formula & space group & theory & optical reflectivity R at 450 nm [%] & optical reflectivity R at 550 nm [%] & optical reflectivity R at 633 nm [%] & optical reflectivity R at 650 nm [%] \\
\hline
Bi$_2$In$_3$Mg$_4$ & P$\bar{1}$ & r2SCAN+rVV10 & 75 & 76 & 78 & 78 \\